DFT results

| formula | case | functional | remark | shortest bond length Al-N [Å] | longest bond length Al-N [Å] |
|---|---|---|---|---|---|
| AlN(0001) slab with three F adatoms per four first-layer Al atoms | surface Al atom (bonded to 3 N; 1.8 Å below the adsorbate-free surface's top heavy atom) beside intact adsorbed EtSH, adsorbed at a surface density of 1.00 × 10¹⁴ per cm² | r2SCAN+rVV10 | the slab has an unscreened polarization field; a bond of the surface opens | 1.85 | 1.86 |